r2SCAN+rVV10 run on Ti2CrS6(40-1) (C2/m), S termination above Cr and, on the other side, S termination above Ti finished: average surface energy = 0.40 J/m², mean direction-averaged surface stress (tensile positive) = 0.2 N/m
r²SCAN run on Ba2Ir2Ga2B (C2/m), (001) surface, ending in Ba over Ga finished: E_surf = 0.4 J/m²
r2SCAN with HSE06 band edges run on Sr2MgH6 (P-3m1), interstitial H, in equilibrium with the phases into which the crystal would decompose finished: defect formation energy at mid-gap = 1.35 eV
HSE run on ZnGaInO4 (P2/m), N_{O}-V_{O} pair, long-range-ordered alloy (remark: the host may rearrange around N_O–v_O(+7); N_O–v_O(+7) may not be converged; N_O(+5) may not be converged) finished: pairing energy for Fermi level at the valence band maximum (energy released on pairing) = -1.73 eV
r2SCAN with HSE06 band edges run on Ca3Al2O6 (I4/mmm), Al on Ca's site, site 2a at 0 0 0 finished: unpaired electron number in the q = +1 state = 0.00, unpaired electron number in the q = 0 state = 1
r2SCAN+rVV10 run on C14H14Cl2N4Zn(10-1) (P2_1), H termination above H finished: E_surf = 0.1 J/m²
r2SCAN+rVV10 run on GaSe2 (P1) finished: formation energy relative to the convex hull = 118 meV/atom, cohesive energy (E_coh) = 3.27 eV per atom, theoretical density = 4.97 g/cm^3
r2SCAN with HSE06 band edges run on orthorhombic LaInO3 (Pnma), interstitial O, in the growth that favours it most finished: defect formation energy at mid-gap = 2.59 eV
r2SCAN+U run on LaV0.375Sc0.625O3 (Pnma), random alloy finished: E_mix = 6.6 meV/atom, interaction parameter Ω = 0.141 eV per shared site, theoretical density = 6.03 g/cm^3, relative volume deviation from Vegard's law = 0.2 %
r2SCAN+rVV10 with HSE06 band edges run on C6H7BrO3 (P2_12_12_1), V_{H}, 4a (0.18, 0.22, 0.18) (remark: further charges may be stable) finished: unpaired electron number in the q = +1 state = 0.00, unpaired electron number in the q = 0 state = 1, unpaired electron number in the q = -1 state = 0.00
r2SCAN with HSE06 band edges run on Sb2O3 (Pccn), Eu on Sb's site, in the growth that favours it most (remark: further charges may be stable) finished: defect formation energy at the valence band maximum (q = 0) = 1.33 eV, defect formation energy at the valence band maximum (q = -1) = 2.85 eV
r2SCAN with HSE06 band edges run on zincblende CdS (F-43m), S_{i}, defect formation energy minimized over growth conditions finished: defect formation energy at mid-gap = 1.61 eV